{"compound": "rutile stannic oxide", "system": "Sn-site Si (Si_Sn)", "method": "HSE06", "zero phonon line (electron capture at charge +1) [eV]": 2.35, "relaxation energy (electron capture at charge +1) [eV]": 1.27, "mean phonon energy (electron capture at charge +1) [meV]": 58, "lower bound on the Huang Rhys factor (electron capture at charge +1)": 21.8, "classical barrier to nonradiative capture (electron capture at charge +1) [eV]": 0.23, "emission peak if radiative (electron capture at charge +1) [eV]": 1.08}
{"compound": "Cr₂Yb₂C₃(201̄) surface", "space_group": "No. 12", "system": "Yb-terminated, with C beneath and, on the other side, C-terminated, with Cr beneath", "method": "r²SCAN", "mean surface energy [J/m²]": 1.70, "mean tensile surface stress averaged over directions [N/m]": -0.6}
{"compound": "SnRh₂Ba₂Si", "space_group": "No. 99", "method": "r2SCAN+rVV10", "exfoliation energy [meV/Å²]": 39.5, "exfoliation energy [meV/atom]": 118, "layer states at Fermi level [per eV per atom]": 0.85, "layer step in vacuum level [eV]": 0.22, "layer net moment [μB per formula unit]": 0.25}
{"compound": "2H-tungsten telluride", "system": "missing Te atom (v_Te), at the chemical potential limit most favorable to the defect", "method": "r2SCAN+rVV10 with HSE06 band edges", "formation energy with Fermi level at valence band top (charge 0) [eV]": 2.76, "formation energy with Fermi level at valence band top (charge -1) [eV]": 3.81, "formation energy with Fermi level at valence band top (charge -2) [eV]": 5.27}